{"formula": "γ-InSe (R3m) with Si on 3.12% of the In sites (5.3×10²⁰ cm⁻³)", "case": "bulk layered crystal, periodic array of neutral dopants, site beside 3 Se and 1 In (in its layer's upper half, along z), at the undoped r2SCAN+rVV10 lattice, site symmetry 3m, no spin-orbit coupling", "xc": "TASK on r2SCAN+rVV10 geometries", "remark": "the same calculation in HSE06 missed its lab check; another form is close in energy, and other methods may prefer it", "ΔEBM (pristine host, rigid-band model, equal electron density) [eV]": 0.831, "m*_opt (undoped host, rigid bands, same electron concentration) [m₀]": 0.398, "rigid-band unscreened plasma energy of the pristine host at equal electron density [eV]": 1.36}
{"formula": "amorphous InGaZnO4 of low density (4.75 g/cm³)", "case": "O atom (neighbours Zn at 1.89 Å (which has 3 O), Zn at 1.96 Å (4 O), Zn at 2.00 Å (4 O), Zn at 2.04 Å (4 O); 2.74 Å from the defect) at an O vacancy (charge +2; the missing O was bonded to 1 In and 3 Zn; nearest metals Zn at 2.0 Å, Zn at 2.5 Å, In at 2.5 Å, Zn at 2.9 Å and Zn at 3.2 Å), 1 eV broadening, energy scale calibrated to ZnO's measured peak", "xc": "r2SCAN with a full core hole", "remark": "not checked against measurements; a learned potential made the glass", "O K-edge XANES peak height (absolute cross section, peak 1 of 3) [Mb]": 0.97, "O K-edge XAS intensity at the top of peak 2 of 3 (as a cross section) [Mb]": 0.96, "σ_peak (O K-edge XAS, peak 3 of 3) [Mb]": 0.40}
{"formula": "elementary step CH2* → CH* + H* on IrAl(110) (Al/Ir termination, Al(CH3) precoverage 5.9 nm⁻²)", "case": "supercell area of 1.02 nm²", "xc": "optB88-vdW//rev-vdW-DF2", "remark": "the same calculation in rev-vdW-DF2 missed its lab check on clean surfaces' barriers; the layer rearranges into a higher form than its reference, and a lower one may exist", "energy barrier for the surface reaction from the adsorbed initial state [eV]": 0.77, "ETS(covered) − ETS(clean), both relative to the gas phase [eV]": 1.04}
{"formula": "gaseous ZrCl", "case": "name: zirconium monochloride", "xc": "binary-encounter-Bethe (BEB) theory on Hartree-Fock orbitals with an ωB97M-V threshold", "remark": "not checked against measurements; a ground state's spin is unsure", "ionization rate constant Kiz for Maxwellian electrons at Te = 2 eV [m³/s]": 2.1e-15, "ionization rate constant Kiz for Maxwellian electrons at Te = 3 eV [m³/s]": 9e-15, "ionization rate constant Kiz for Maxwellian electrons at Te = 5 eV [m³/s]": 3.4e-14, "ionization rate constant Kiz for Maxwellian electrons at Te = 10 eV [m³/s]": 1.1e-13}
{"formula": "bilayer of GaSe-type GaInSe2 (Se-Ga-In-Se from the bottom) in AbbA BccB stacking", "case": "stacking listed bottom to top, anions in uppercase", "xc": "HSE06 on r2SCAN+rVV10 geometries", "remark": "not checked against measurements", "VBM energy at 0.18 of the way from Γ to K, with the vacuum level above the slab set to zero [eV]": -6.317, "layer-projected weight of the valence band maximum (VBM) on layer 1 from the bottom [%]": 34, "layer-projected weight of the valence band maximum (VBM) on layer 2 from the bottom [%]": 66, "CBM energy at the Γ point referenced to the top-surface vacuum level [eV]": -4.464, "layer-projected weight of the conduction band minimum (CBM) on layer 1 from the bottom [%]": 72, "layer-projected weight of the conduction band minimum (CBM) on layer 2 from the bottom [%]": 28}
{"formula": "non-crystalline Ga-Zn oxide of metal composition Ga:Zn = 2:1", "case": "mean spectrum of 8 random O atoms, defect-free, melt-quenched sample 5, broadened by 1 eV, energy scale aligned to the experimental peak of ZnO", "xc": "r2SCAN with half a core hole", "remark": "not checked against measurements; a learned potential made the glass", "X-ray absorption cross section at the single peak of the oxygen K edge [Mb]": 1.24}
{"formula": "CH2NH2(ads) → CHNH2(ads) + H(ads) on Al/Cu-terminated θ-CuAl2(101)", "xc": "rev-vdW-DF2", "remark": "this method missed its lab check", "energy barrier for the surface reaction from the adsorbed initial state [eV]": 1.30}
{"formula": "Zr at an Ta site in a-TaC", "case": "averaged over sites", "xc": "RPBE on r2SCAN geometries", "remark": "not checked against measurements; a learned potential made the glass", "substitutional defect formation energy (bulk Zr and bulk Ta reservoirs) [eV]": -0.61}
{"formula": "H:Si(100)-2×1 with both atoms of every dimer singly terminated", "case": "reaction Si-H* + Ti(C5Me5)(OMe)3 → Si-Ti(C5Me5)(OMe)2* + MeOH (ligand exchange on a hydrogen-ended surface), cell area 1.18 nm²", "xc": "r2SCAN+rVV10", "remark": "the saddle may be that of another motion; so low a frequency is only rough", "lower limit of the transition-state imaginary vibrational frequency [cm-1]": 35}
{"formula": "amorphous InGaZnO_x (In/Ga/Zn molar ratio 3/1/1)", "case": "O atom (bonded to 2 In and 1 Ga; 2.77 Å from the defect) at an O vacancy holding two H (charge 0; as two H on metals; the missing O was bonded to 2 In and 1 Ga; nearest metals In at 1.8 Å, Ga at 2.0 Å, In at 2.9 Å, Zn at 3.1 Å and In at 3.3 Å)", "xc": "LAK on r2SCAN geometries", "remark": "such values missed their lab check; a learned potential made the glass; includes a lasting rearrangement of the glass", "¹⁷O quadrupole coupling constant (C_Q) [MHz]": 5.70}
{"formula": "α-cristobalite SiO2(101) surface with 2.4 OSi(CH3)3 and 2.4 OH groups per nm²", "case": "surface C atom (bonded to 3 H, and to B of the adsorbate; 0.5 Å below the adsorbate-free surface's top heavy atom) beside reacted BH3 (turned into CH6B (with CH3 from the slab, on Si)), adsorbate coverage of 0.61 per nm²", "xc": "PBEsol ΔSCF on r2SCAN+rVV10 geometries", "remark": "its lab check passed, but had no case like this; one of several forms of this termination; other products may be lower", "C 1s core-level binding energy (CLBE, from the surface's pre-adsorption vacuum level, aligned to one measured peak) [eV]": 288.93}
{"formula": "TiO2/GeO2 superlattice (anatase structure, (100) orientation)", "case": "3 and 1 cation planes in turn, stress-free, space group Pmma, the ideal anatase cell's axes", "xc": "r2SCAN+rVV10", "remark": "not checked against measurements", "lattice constant a [Å]": 3.735, "cell parameter along the b axis [Å]": 3.768, "c-axis length [Å]": 9.460, "cell volume divided by the number of formula units [Å^3]": 33.29}